When an In atom (bonded to 5 O; to 6 O without the defect; 2.98 Å from the defect) at interstitial H (charge -1; as a hydroxyl; nearest metals Zn at 2.3 Å, Zn at 2.5 Å, Zn at 2.7 Å, In at 2.7 Å and In at 2.8 Å) in non-crystalline In–Ga–Zn oxide with [In]:[Ga]:[Zn] = 4:2:3 is calculated with DFT (r2SCAN) (remark: not checked against measurements; a learned potential made the glass; it may ionize in a larger cell; metals trap two of the electrons, and in HSE06 such forms are almost never as stable as charge +1; without the cell's charged background, about 0.2 eV higher per unit of positive charge; with the core hole its sign may differ), the initial-state In 1s binding-energy shift (relative to its element's mean in the defect-free film) is 0.42 eV and the initial-state In 1s binding-energy shift (relative to the same atom without the defect) is 0.04 eV.
When an In atom (neighbours O at 2.00, 2.06, 2.08 and 2.12 Å; nearest metal Ga at 3.15 Å; 2.1 Å from the defect) at an O vacancy (charge +2; the missing O was bonded to 3 In and 1 Zn; nearest metals In at 2.1 Å, Zn at 2.1 Å, In at 2.3 Å, In at 2.7 Å and In at 3.3 Å) in non-crystalline In–Ga–Zn oxide with [In]:[Ga]:[Zn] = 2:1:2 is calculated with DFT (r2SCAN) (remark: not checked against measurements; a learned potential made the glass; without the cell's charged background, about 0.2 eV higher per unit of positive charge; with the core hole its sign may differ), the initial-state In 1s binding-energy shift (relative to its element's mean in the defect-free film) is 0.61 eV and the initial-state In 1s binding-energy shift (relative to the same atom without the defect) is 0.61 eV.